Computed values

We ran HSE on molybdenum difluoride dioxide (MoO$_2$F$_2$) [Pmc2$_1$, #26] (remark: The exfoliation energy lies outside the usual range, so it may be wrong) and found that its calculated monolayer bandgap E$_g$ is 4.02 eV.
When FeVCl$_6$ [C2/c, #15] is calculated with HSE, the calculated monolayer bandgap E$_g$ is 2.49 eV.
We ran HSE on RbHC$_4$O$_4$Cl$_6$ [C2/c, #15] and found that its calculated monolayer bandgap E$_g$ is 6.03 eV.
When AgPdBr$_4$ [C2/c, #15] is calculated with r2SCAN+rVV10, the calculated monolayer bandgap E$_g$ is 0.00 eV.
When RhI2Cl [C2/m] is calculated with HSE, the calculated monolayer bandgap E$_g$ is 2.45 eV.
When FeTaTe$_3$ [P2$_1$/m, #11] is calculated with HSE, the calculated monolayer bandgap E$_g$ is 0.41 eV.
When CoCrTe$_4$ [P2/m, #10] is calculated with r2SCAN+rVV10, the calculated monolayer bandgap E$_g$ is 0.00 eV.
When CmHCl$_2$ [R3m, #160] is calculated with HSE, the calculated monolayer bandgap E$_g$ is 5.23 eV.
We ran r2SCAN+rVV10 on C$_{12}$H$_{10}$Cu$_2$N$_4$O$_8$ [P2$_1$/c, #14] and found that its calculated monolayer bandgap E$_g$ is 1.64 eV and its calculated minimum direct band gap of the monolayer is 1.64 eV.
We ran r2SCAN+rVV10 on YS$_2$Br$_2$ [P$\bar{1}$, #2] and found that its calculated monolayer bandgap E$_g$ is 1.73 eV and its calculated minimum direct band gap of the monolayer is 1.78 eV.
We ran HSE on C2H4NaO6P [P2/c] and found that its calculated monolayer bandgap E$_g$ is 6.60 eV.
We ran HSE on IrPCl$_2$ [P3m1, #156] and found that its calculated monolayer bandgap E$_g$ is 3.72 eV.
When antimony oxysulfide (Sb$_2$OS$_2$) [Cmc2$_1$, #36] is calculated with HSE, the calculated monolayer bandgap E$_g$ is 1.90 eV.
When La$_6$SeCl$_8$ [R$\bar{3}$, #148] is calculated with r2SCAN+rVV10, the calculated monolayer bandgap E$_g$ is 0.00 eV.
We ran HSE on InTeBr [P2$_1$/c, #14] and found that its calculated monolayer bandgap E$_g$ is 3.02 eV.
We ran r2SCAN+rVV10 on titanium(IV) sulfide (TiS$_2$) [P6$_3$mc, #186] and found that its calculated monolayer bandgap E$_g$ is 0.29 eV and its calculated minimum direct band gap of the monolayer is 0.62 eV.